Calculated properties

At the HSE06 level, Ba2O6SnZr (Fm-3m, cubic) shows a bulk modulus B of 164 GPa.
At the HSEsol level, the (001) surface of Ti6C2O (P42/mnm) (18.3 Å film) shows a DOS near EF (about ±0.2 eV) of 0.433 states/eV per atom.
According to PBEsol, a sheet of MoSe4Sn has a work function φ of 5.33 eV.
According to PBEsol, CdHg4S2Se3 (Imm2) (remark: without LO-TO splitting) has a highest Γ-point phonon frequency of 251 cm^-1.
According to r²SCAN+SOC, Mo2Nb3W(001) (Imma, orthorhombic) (film thickness 13.6 Å) has a work function φ of 4.61 eV.
At the r²SCAN0 level, Cs2PtCl2Br2 (Pmm2) shows a calculated VBM–CBM gap of 4.34 eV.
According to HSE06, a Ga atom occupying a Ta lattice site (Ga_Ta) in rhombohedral Ba2BiO6Ta (1-in-4 replacement) (remark: doubtful: it includes the strain energy of another functional's geometry) has an energy of substitution of 6.87 eV.
At the HSEsol level, a neutral missing Ru atom (Va_Ru) in MgRu2V (P4/mmm, tetragonal) (supercell size: 32 atoms) shows a DOS near EF (about ±0.4 eV) of 0.454 states/eV per atom.
According to PBEsol, Cs2Ni3Te4(110) (Fmmm, orthorhombic) (film thickness 11.4 Å) has a specific surface energy of 0.57 J/m^2.
At the r2SCAN level, neutral As on the S site (As_S) (next to 2 As and 1 In) in a sheet of AsInS3 (20-atom supercell, elemental reference states) shows a defect formation energy of 1.25 eV.
At the HSE03 level, Co2Ni2Pt (I4/mmm, tetragonal) (remark: doubtful: the run may have ended in a false, metastable or unconverged electronic or spin state) shows a DOS near EF (about ±0.2 eV) of 0.593 states/eV per atom, a spin polarization ratio near the Fermi energy of -59.41 % and a largest on-site spin moment of 2.086 μ_B.
At the PBEsol level, a neutral Al vacancy in RhPtAl2 (Cmmm) (32-atom cell) shows a DOS near EF (about ±0.4 eV) of 0.289 states/eV per atom.
According to PET-MAD-S 1.6+D3(BJ) (machine-learned potential), MgAg2SiTeS3 (Cm) has a volume of 23.1 Å^3/atom.
At the HSE06 level, a sheet of CrCu2Se4 (I-42m, tetragonal) (1L) shows an ionization energy of 5.39 eV.
According to r2SCAN, GeNi12Zn3 (Im-3m, cubic) (remark: doubtful: it includes the strain energy of another functional's geometry) has an enthalpy of formation of -0.15 eV per atom.
At the vdW-DF-C09 level, Mg3O4Zn(100) (Imm2, orthorhombic) (film thickness 5.2 Å) shows an electron affinity of 2.64 eV.
At the PBEsol level, an In atom occupying an Al lattice site (In_Al) (next to 2 P and 2 Sb) in Al2Ga6P7Sb (P1, triclinic) (1-in-4 replacement) shows an energy of substitution of 0.78 eV.
According to r²SCAN+rVV10, scheelite-type yttrium orthovanadate(101) (film thickness 13.7 Å) has an electron affinity of 2.82 eV.
At the r2SCAN level, CaIn4Ir(001) (Pmma, orthorhombic) (film thickness 22.3 Å) shows a specific surface energy of 0.94 J/m^2.
According to HISS, a (010) film of Ag3Mg2O6Pt (approximately 14 Å in thickness, {11-20}-oriented with respect to the parent hexagonal axes) has a work function φ of 5.78 eV.
At the rev-vdW-DF2 level, the (110) surface of MgAg2Cu (Fm-3m) (8.9 Å film) (remark: doubtful: it includes the strain energy of another functional's geometry) shows a specific surface energy of 1.09 J/m^2.
At the r2SCAN level, K substituting for Ba in BaCaCuO3 (P-1) (1 in 6) shows a lattice parameter a of 3.884 Å, a cell length b of 6.734 Å, a lattice constant c of 7.173 Å, an average distance from the dopant site to its 7 nearest neighbors of 2.778 Å and a relative change in volume per atom of -1.020 %.
At the HSE06 level, a (110) film of TeZr3 (thickness ≈ 10 Å, Se substituted for the outermost Te) shows a work function φ of 3.58 eV.
At the HSE06 level, PtNi2Sn4 (R-3m) shows a DOS near EF (about ±0.2 eV) of 0.265 states/eV per atom.